Computed values

We ran PBEsol on 6-atom copper cluster on the (110) surface of molybdenum (not reacted with the substrate) (remark: the same calculation in r2SCAN+rVV10 missed its lab check) and found that its energy of the heaped or upright form less the flat-lying form is 1.03 eV.
When an adsorbed tin cluster of 4 atoms on clean distorted cubic TaN(100) (not reacted with the substrate) is calculated with r²SCAN+rVV10 (remark: this method missed its lab check; the slab's magnetism may be an artefact; a soft, vacancy-free slab, unlike the real crystal), the energy of the heaped or upright form less the flat-lying form is 0.43 eV.
We ran r²SCAN+rVV10 on a 4-atom cluster of molybdenum on an α-cristobalite SiO2(101) slab terminated with 4.9 single silanols nm⁻² (not reacted with the substrate) (remark: this method missed its lab check; may include a change of the surface itself; rests on an intact structure that is metastable against reacting with the surface; the flat form isn't level) and found that its energy of the heaped or upright form less the flat-lying form is 0.48 eV.
We ran RPBE on Ta_6 on clean tetragonal W2N(001) (β-Mo2N structure) (not reacted with the substrate) (remark: the same calculation in r2SCAN+rVV10 missed its lab check; a larger cell may hold a lower, longer shape; rests on an intact structure that is metastable against reacting with the surface; the surface is metastable, as it has a lower form) and found that its energy of the heaped or upright form less the flat-lying form is 0.39 eV.
When a 5-atom Mo cluster on bare Si0.5Ge0.5(100), with buckled dimers (p(2×2)) (unreacted with the surface) is calculated with r²SCAN+rVV10 (remark: this method missed its lab check; may include a change of the surface itself; an atom lies within the surface; rests on an intact structure that is metastable against reacting with the surface; the flat form isn't level), the energy of the heaped or upright form less the flat-lying form is -1.09 eV.
We ran rev-vdW-DF2 on Pt_4 cluster on monolayer WSe2 (not reacted with the substrate) (remark: the same calculation in r2SCAN+rVV10 missed its lab check) and found that its energy of the heaped or upright form less the flat-lying form is -1.41 eV.
We ran HSE06+D3(BJ)//r²SCAN+rVV10 on Bi_2/m-HfO2(-111) (clean surface) (not reacted with the substrate) (remark: the same calculation in r2SCAN+rVV10 missed its lab check) and found that its energy of the heaped or upright form less the flat-lying form is 0.95 eV.
When 6-atom palladium cluster on the (110) surface of tungsten (not reacted with the substrate) is calculated with r²SCAN+rVV10 (remark: this method missed its lab check), the energy of the heaped or upright form less the flat-lying form is 1.95 eV.
When In_4 supported on Si(100)(2×1)-H, two H per dimer (one on each dimer atom) (not reacted with the substrate) is calculated with rev-vdW-DF2 (remark: the same calculation in r2SCAN+rVV10 missed its lab check; rests on an intact structure that is metastable against reacting with the surface; the flat form isn't level), the energy of the heaped or upright form less the flat-lying form is 0.19 eV.
We ran r²SCAN+rVV10 on Ir 4-atom cluster supported on TiN(111) with a complete NH layer occupying the next layer of N sites (not reacted with the substrate) (remark: this method missed its lab check; a lower flat form between the capping groups may have been missed; rests on an intact structure that is metastable against reacting with the surface; an idealized termination) and found that its energy of the heaped or upright form less the flat-lying form is -1.05 eV.
We ran RPBE on a 6-atom Pd cluster on Cu(100) (unreacted with the surface) (remark: the same calculation in r2SCAN+rVV10 missed its lab check; a larger cell may hold a lower, longer shape) and found that its energy of the heaped or upright form less the flat-lying form is 0.80 eV.
When 5-atom cobalt cluster on the (0001) surface of ruthenium (not reacted with the substrate) is calculated with RPBE (remark: the same calculation in r2SCAN+rVV10 missed its lab check), the energy of the heaped or upright form less the flat-lying form is 1.06 eV.